DFT results

B2GP-PLYP-D3(BJ)//ωB97X-D3(BJ) run on gas-phase dissociative electron attachment e⁻ + NEt3 → CH3CH2N(CH2)CH2CH3 + CH3⁻, parent molecule: triethylamine (remark: not checked against measurements) finished: E_th (thermochemical, 0 K) = 3.30 eV
B2GP-PLYP-D3(BJ)//ωB97X-D3(BJ) run on dissociative electron attachment to gas-phase CH₃I yielding CH₂I⁻ + H (remark: not checked against measurements) finished: E_th (thermochemical, 0 K) = 3.19 eV